[r2SCAN molecular dynamics] initially bare cubic TaN(100), then modified (added O: 10.4 per nm²), recoil ejection of O from the surface, kick along the outward normal to the O atom, which has 2 O-Ta bonds to the surface and is outermost, 0.77 nm² cell at 0 K, one trajectory after a recoil of 9.677 eV: force on oxygen directed back towards the surface at 5.14 fs = 5.76 eV/Å, force on oxygen directed back towards the surface at 11.28 fs = 5.98 eV/Å, force on oxygen directed back towards the surface at 19.58 fs = 2.84 eV/Å, force on oxygen directed back towards the surface at 30.57 fs = 1.41 eV/Å, force on oxygen directed back towards the surface at 44.23 fs = 0.68 eV/Å, force on oxygen directed back towards the surface at 60.1 fs = 0.25 eV/Å